Compound; Space group; System; Functional; Remark; Result
Sr4Fe4O11; Cmmm; N substituting for O (site 1 of 3), 1 in 22; DFT-r2SCAN; not the ground state; "electronic density of states near the Fermi level (within about 0.4 eV) 0.183 states/eV per atom; spin polarization P close to the Fermi level -43.34 %; total spin moment per cell 33.7 μ_B; largest local spin magnetic moment μ_spin 3.736 μ_B"
Mo2V2S7Se; P3m1; Sc substituting for Mo (site 1 of 2), 1 in 6; rVV10; -; "electronic density of states near the Fermi level (within about 0.4 eV) 0.366 states/eV per atom; spin polarization P close to the Fermi level -24.58 %; total spin moment per cell 5.139 μ_B; largest local spin magnetic moment μ_spin 0.810 μ_B"
A15 PtV3; Pm-3n, cubic; point defect Fe_Pt, 1 of 8 replaced; DFT (LDA); -; electronic density of states near the Fermi level (within about 0.4 eV) 1.207 states/eV per atom
orthorhombic Ir4ScLa2Sb3; C222, orthorhombic; -; DFT-HSE06; -; electronic density of states near the Fermi level (within about 0.4 eV) 0.397 states/eV per atom